{"compound": "Cs2CdO2", "space_group": "I4/mmm", "method": "r2SCAN+rVV10, averaged at 300 K", "average hole effective mass [m_0]": 1.99}
{"compound": "Cd5Te4I2", "space_group": "P-4m2", "method": "r2SCAN, averaged at 300 K", "average hole effective mass [m_0]": 0.83}
{"compound": "Ra2AcTaO6", "space_group": "R-3", "method": "a calculation of effective masses (r2SCAN on HSE06's structure, without spin-orbit coupling)", "average hole effective mass [m_0]": 1.73, "electron DOS mass [m_0]": 2.03, "electron effective mass in the lightest direction [m_0]": 0.73, "m*_e along the heaviest axis [m_0]": 0.73, "CB to CB+1 separation ΔE at the CBM k-point [eV]": 1.38, "m*_DOS,h [m_0]": 8.75}
{"compound": "NaTiON", "space_group": "Pmmn", "method": "r2SCAN, averaged at 300 K", "average hole effective mass [m_0]": 0.29}
{"compound": "InSBr", "space_group": "R3m", "method": "r2SCAN, averaged at 300 K", "average hole effective mass [m_0]": 1.19}
{"compound": "ordered In0.75Al0.25As0.25P0.75", "space_group": "Pmm2", "method": "a calculation of effective masses (r2SCAN on HSE06's structure, without spin-orbit coupling)", "average hole effective mass [m_0]": 0.39, "electron DOS mass [m_0]": 0.11, "electron effective mass in the lightest direction [m_0]": 0.11, "m*_e along the heaviest axis [m_0]": 0.16, "CB to CB+1 separation ΔE at the CBM k-point [eV]": 0.54, "m*_DOS,h [m_0]": 1.39}
{"compound": "ZnAlSbSe", "space_group": "Pmn21", "method": "a calculation of effective masses (r2SCAN on HSE06's structure, without spin-orbit coupling)", "average hole effective mass [m_0]": 0.31, "electron DOS mass [m_0]": 0.15, "electron effective mass in the lightest direction [m_0]": 0.13, "m*_e along the heaviest axis [m_0]": 0.21, "CB to CB+1 separation ΔE at the CBM k-point [eV]": 0.43, "m*_DOS,h [m_0]": 0.51}
{"compound": "Rb2P3", "space_group": "Fmmm", "method": "r2SCAN, averaged at 300 K", "average hole effective mass [m_0]": 0.906}
{"compound": "K2NiF4-type barium orthostannate", "method": "r2SCAN, averaged at 300 K", "average hole effective mass [m_0]": 2.22}
{"compound": "CdHSBr", "space_group": "P63mc", "method": "a calculation of effective masses (r2SCAN on HSE06+D3's structure, without spin-orbit coupling)", "average hole effective mass [m_0]": 1.22, "electron DOS mass [m_0]": 0.28, "electron effective mass in the lightest direction [m_0]": 0.25, "m*_e along the heaviest axis [m_0]": 0.35, "CB to CB+1 separation ΔE at the CBM k-point [eV]": 1.26, "m*_DOS,h [m_0]": 7.58}
{"compound": "HgZnI4", "space_group": "P-4m2", "method": "r2SCAN, averaged at 300 K", "average hole effective mass [m_0]": 1.22}
{"compound": "MgAl2Te4", "space_group": "R-3m", "method": "r2SCAN+rVV10, without spin-orbit coupling, averaged at 300 K", "average hole effective mass [m_0]": 1.72}
{"compound": "KSnAs3O6", "space_group": "R3", "method": "r2SCAN, averaged at 300 K", "average hole effective mass [m_0]": 6.37}
{"compound": "Cu2MgSiSe4", "space_group": "Pmn21", "method": "r2SCAN, averaged at 300 K", "average hole effective mass [m_0]": 0.91}
{"compound": "MgHfCr4Ga2", "space_group": "P4/mmm", "method": "r2SCAN+rVV10, averaged at 300 K", "average hole effective mass [m_0]": 0.96}
{"compound": "BaPb2S3", "space_group": "Cmcm", "method": "r2SCAN+rVV10, averaged at 300 K", "average hole effective mass [m_0]": 0.31}
{"compound": "CsSnI2Cl", "space_group": "Pmc21", "method": "r2SCAN+rVV10, averaged at 300 K", "average hole effective mass [m_0]": 0.15}
{"compound": "actinium oxide (Ac2O3)", "space_group": "P-3m1", "method": "a calculation of effective masses (r2SCAN on HSE06's structure, without spin-orbit coupling)", "average hole effective mass [m_0]": 1.86, "electron DOS mass [m_0]": 0.34, "electron effective mass in the lightest direction [m_0]": 0.32, "m*_e along the heaviest axis [m_0]": 0.38, "CB to CB+1 separation ΔE at the CBM k-point [eV]": 1.57, "m*_DOS,h [m_0]": 7.35}
{"compound": "InTeI", "space_group": "Cmc21", "method": "a calculation of effective masses (r2SCAN on HSE06+D3's structure, without spin-orbit coupling)", "average hole effective mass [m_0]": 0.59, "electron DOS mass [m_0]": 0.23, "electron effective mass in the lightest direction [m_0]": 0.17, "m*_e along the heaviest axis [m_0]": 0.41, "CB to CB+1 separation ΔE at the CBM k-point [eV]": 0.71, "m*_DOS,h [m_0]": 0.75}
{"compound": "ZrSnO3", "space_group": "R-3", "method": "r2SCAN, averaged at 300 K", "average hole effective mass [m_0]": 0.62}
{"compound": "mercuric bromide (HgBr2)", "space_group": "R-3m", "method": "r2SCAN+D4, averaged at 300 K", "average hole effective mass [m_0]": 1.53}
{"compound": "Zn2TaN3", "space_group": "Cmc21", "method": "r2SCAN, averaged at 300 K", "average hole effective mass [m_0]": 1.78}
{"compound": "gamma′-gallium selenide", "experimental value": "GaSe (phase not stated): hole mass = 0.5 m_e (density-of-states, approximate value, p-type, Hall constant)", "method": "r2SCAN+rVV10, averaged at 300 K", "average hole effective mass [m_0]": 0.36}
{"compound": "T2-MgAl2C2", "method": "r2SCAN, averaged at 300 K", "average hole effective mass [m_0]": 0.64}